## N on O's site with added H near the interface of amorphous Al2O3 on β-Ga2O3(-201), 3.3 Å into the β-Ga2O3 from interface 1
HSE06 results
remark: one site in one model; a metastable level; the passivant doesn't stay bonded at the defect; this method missed its lab check
transition level above valence band of β-Ga2O3 (+2/+1): 1.67 eV
transition level above valence band of β-Ga2O3 (+1/0): 0.82 eV